{"compound": "Co(C₄H₆N₈)(N₃)₂", "space_group": "P1̄", "method": "r2SCAN+rVV10", "bulk modulus [GPa]": 28}